We ran PBE on tetragonal HfNb3S8 (I-42m, tetragonal) and found that its theoretical density is 5.145 g/cm^3, its average nearest-neighbor distance ⟨dNN⟩ is 2.479 Å, its length of lattice vector a is 6.084 Å, its unit-cell edge length c is 12.44 Å and its average distance from the Nb site to its first coordination shell is 2.545 Å.